Compound & System & Theory & Remark & Result \\
\hline
(10$\bar{1}$4) CoCl$_{2}$ & reaction Co(CH3CN)* + 2 Cl* → Co vacancy + CoCl2(CH3CN)(g) at a top Co atom (originally bonded to 5 Cl), surface area of 1.49 nm² per cell & r²SCAN+rVV10 & not checked against measurements & energy to desorb the etch product 2.66 eV \\
a-SiO$_{2}$ with a surface OH coverage of 4.1 per nm² & reaction OH* + PhPO3H2 → C6H6O3P* + H2O (PhPO3H2 = phenylphosphonic acid), A = 1.45 nm² per cell & HSE06-D3(BJ)//r²SCAN+rVV10 & not checked against measurements; one patch of a glass that a learned potential made; the slab has a lower form & energy of the adsorbed products relative to the separated reactants -1.41 eV; reaction energy from the separated reactants to the separated products -0.76 eV; net reaction energy with reactants and products at infinite separation and the surface annealed -1.06 eV; E$_{des}$ of the gaseous product 0.65 eV \\